First-principles data

Q: What does r²SCAN give for G-phase Zr$_6$Ni$_7$Al$_{16}$?
A: The formation energy is -0.68 eV per atom.

Q: What does r²SCAN+rVV10 give for Cd$_{11}$Zn$_4$ZrTe$_{16}$ in No. 121 (remark: the magnetic order is undecided)?
A: The net magnetic moment is 0.06 μB per atom.